DFT results

trigonal Mg3Au2Zn2P4 (space group P-3m1) was studied in r2SCAN meta-GGA, where its states at Fermi level with spin-orbit coupling equals 0.10 per eV per atom. MgCu6Al8 (space group R-3) was studied in r2SCAN meta-GGA, where its permittivity at 633 nm (ε1) equals 8.7 and its permittivity at 633 nm (ε2) equals 27. rhombohedral EuPtH6 (space group R-3m) was studied in r2SCAN meta-GGA, where its permittivity at 633 nm (ε1) equals 4.7 and its permittivity at 633 nm (ε2) equals 0.75. ScInS2 (space group P63/mmc) was studied in r2SCAN meta-GGA, where its shear modulus equals 30.5 GPa, its Young's modulus equals 76.6 GPa, its Poisson ratio equals 0.25, its density equals 4.13 g/cm³, its hydrostatic bulk modulus equals 52.0 GPa and its universal anisotropy index equals 0.18.